First-principles data

| compound | space group | system | theory | remark | surface formation energy [J/m²] |
|---|---|---|---|---|---|
| FeCo2 | P-3m1 | (0001) slab, 18.5-Å-thick slab | DFT-PBEsol | doubtful: it includes the strain energy of another functional's geometry | 2.9 |